Q: What does transition-state theory on r2SCAN+rVV10 give for the reaction AsH3(g) + Cl* → AsH2* + HCl(g) (exchange with a surface group; the two bonds swap partners) at a surface Si atom on Si(111) covered with adsorbed chlorine (1.15 nm² cell) (remark: not checked against measurements)?
A: The log10 of the barrier-crossing rate in s⁻¹ per vacant site from the gas phase at 400 °C and 1 Torr is -15.8, the log10 of the barrier-crossing rate in s⁻¹ per vacant site from the gas phase at 600 °C and 1 Torr is -11.6, the log10 of the barrier-crossing rate in s⁻¹ per vacant site from the gas phase at 800 °C and 1 Torr is -9.0 and the log10 of the barrier-crossing rate in s⁻¹ per vacant site from the gas phase at 1000 °C and 1 Torr is -7.2.